Computed values

Compound	Space group	Method	Result
NiHfP	P-6m2	r2SCAN	5d orbital population per Hf atom (occupied states) 3.2; occupied Hf 5d band center relative to the Fermi level -3.14 eV; 3d orbital population per Ni atom (occupied states) 8.8; occupied Ni 3d band center relative to the Fermi level -2.71 eV; 3p orbital population per P atom (occupied states) 3.8; occupied P 3p band center relative to the Fermi level -4.99 eV
RhNi3Sr2Sb4	P-4m2	r2SCAN	width of the energy range where the principal components of Re ε differ in sign 0.00 eV; absorptive part ε_2 of the interband dielectric function averaged from 800 to 2500 nm 30